Simulation summary

the gas-phase dissociative ionization e⁻ + LaCl2(NMe2) → LaCl(NMe2) + Cl⁺ + 2 e⁻ by ωB97M-V//ωB97X-D3(BJ) (remark: not checked against measurements) -> 0 K thermochemical threshold energy 18.44 eV
the gas-phase ion-pair formation e⁻ + BHI2 → BI2⁺ + H⁻ + e⁻ by B2GP-PLYP-D3(BJ)//ωB97X-D3(BJ) (remark: not checked against measurements) -> 0 K thermochemical threshold energy 10.43 eV